HISS run on Zr2AgIn (P4/mmm, no. 123) (remark: without LO-TO splitting) finished: highest optical phonon frequency at Γ = 181 cm-1
EAM (force field) run on Ti6PdAu (Pm-3, no. 200) (remark: without LO-TO splitting) finished: highest optical phonon frequency at Γ = 385 cm-1
GGA-PBEsol run on Ti4NiCu (P4/mmm, no. 123) (remark: without LO-TO splitting) finished: highest optical phonon frequency at Γ = 315 cm-1
MACE-MPA-0 (machine-learned potential) run on ZrAgAl (P-6m2), +1.5% uniaxial strain along [0001] (remark: without LO-TO splitting) finished: highest optical phonon frequency at Γ = 293 cm-1